Calculated properties

At the GLLB-SC level, ZrGeO4 in I41/a shows a conduction-band effective mass of 0.86 mₑ.
At the r2SCAN+D3(BJ) level, ordered MoS0.5Se1.5 in No. 44 ((010) biaxial strain, ε = +2%) shows a conduction-band effective mass of 0.61 mₑ.
According to LDA, ordered Hf0.5Ti0.5Si0.5Ge0.5O4 in No. 119 (remark: doubtful) has a conduction-band effective mass of 4.31 mₑ.
At the LAK level, Al2B4N3As3 in No. 38 (in the Al2B4N3P3 lattice) shows a conduction-band effective mass of 0.59 mₑ.
According to GLLB-SC, PbGa2O4 in No. 9 ((001) biaxial strain, ε = +0.75%) (remark: doubtful) has a conduction-band effective mass of 0.92 mₑ.
At the PBE+D4 level, InGa2AlSe4 in P3m1 (+1% biaxial strain in the (0001) plane) shows a conduction-band effective mass of 0.11 mₑ.
At the PBE level, Al2CS in No. 156 shows a conduction-band effective mass of 0.38 mₑ.
According to PBE, zinc metasilicate (ZnSiO3) in No. 12 (uniaxial strain ∥ [010]: +3%, transverse dimensions constant) has a conduction-band effective mass of 0.30 mₑ.
According to PBEsol+U, ordered Ba0.5Ca0.5TiO3 in No. 225 has a conduction-band effective mass of 0.68 mₑ.
According to PBE, Al3PN2 in No. 36 (uniaxially strained by -1.5% along [001]) has a conduction-band effective mass of 0.38 mₑ.
According to GFN1-xTB (tight binding), WMoSe4 in P-6m2 (+2% biaxial strain in the (0001) plane, other dimensions held) has a conduction-band effective mass of 0.94 mₑ.
According to PBEsol, KScHf2O6 in No. 121 (remark: doubtful) has a conduction-band effective mass of 4.73 mₑ.
At the r²SCAN level, KLaSiS4 in No. 11 ((001) biaxial strain, ε = +1.2%) shows a conduction-band effective mass of 1.57 mₑ.
According to PBE+D3(BJ), BeBi2TiO6 in No. 99 (remark: doubtful) has a conduction-band effective mass of 0.31 mₑ.
At the PBE level, ordered W0.25Mo0.75Te2 in No. 44 (remark: doubtful) shows a conduction-band effective mass of 0.48 mₑ.
According to PBEsol, Cd2Bi2S4IBr in Cm (+2.4% biaxial strain in the (001) plane) has a conduction-band effective mass of 0.29 mₑ.
At the PBE level, sodium hexachlorotitanate (Na2TiCl6) in No. 225 (remark: doubtful) shows a conduction-band effective mass of 1.79 mₑ.
According to PBE, ordered InAl0.5Ga0.5O3 in No. 8 has a conduction-band effective mass of 0.25 mₑ.
At the PBE level, ordered SrHf0.5Ti0.5O3 in No. 123 (pressurized to 4 GPa) shows a conduction-band effective mass of 0.65 mₑ.
At the PBE level, RbCuTiN2 in No. 115 (uniaxially strained by -3% along [100]) shows a conduction-band effective mass of 0.42 mₑ.
According to PBE, Na4RhO4 in No. 87 (remark: doubtful) has a conduction-band effective mass of 2.06 mₑ.
At the PBE+D3(BJ) level, ordered SnS1.6Se0.4 in No. 164 (ordered, space group P-3m1, 20% unlike pairs) shows a conduction-band effective mass of 0.42 mₑ.
According to PBE, BaCaLuAsO6 in P42/mmc (+1% biaxial strain in the (001) plane) has a conduction-band effective mass of 0.37 mₑ.
At the PW91 level, AlN in F-43m (-1% biaxial strain in the (111) plane) shows a conduction-band effective mass of 0.37 mₑ.
According to PW91, barium nickel vanadate (BaNi2V2O8) in No. 148 has a conduction-band effective mass of 4.66 mₑ.
According to PBEsol, Zn2SnGeO6 in C2/m has a conduction-band effective mass of 0.22 mₑ.
At the r²SCAN level, Na6SiWO8 in No. 3 shows a conduction-band effective mass of 3.60 mₑ.
At the PBEsol level, ordered PbHf0.5Zr0.5O3 in No. 107 (pressurized to 5 GPa) shows a conduction-band effective mass of 0.31 mₑ.
According to PBEsol, ordered AlP0.75As0.25 in No. 160 has a conduction-band effective mass of 0.32 mₑ.
At the PBEsol level, Ba2YNbO6 in Fm-3m (+1% biaxial strain in the (111) plane) (remark: doubtful: the result may have an error that comes from the set-up or the analysis) shows a conduction-band effective mass of 0.66 mₑ.
According to PBEsol, BaAl2HfO6 in P4/mmm has a conduction-band effective mass of 0.52 mₑ.
According to GFN1-xTB (tight binding), ordered Si2.5Ge0.5N4 in No. 6 (uniaxially strained by -1.2% along [010]) has a conduction-band effective mass of 0.89 mₑ.